Simulation summary

Ga1 N1, Fe$_\text{Ga}$–In$_\text{Ga}$ center, charge +1, spin 2, about Cs symmetry, nucleus: Ga with 4 N at 1.93 to 1.99 Å, 3.16 Å from the atom with the most spin, mean of 2 alike | HSE06 (remark: the isotropic part lacks core polarization) | gallium-69 contact hyperfine constant: 15.0 MHz | axial hyperfine coupling constant b of ⁶⁹Ga (with A∥ = a + 2b): 0.84 MHz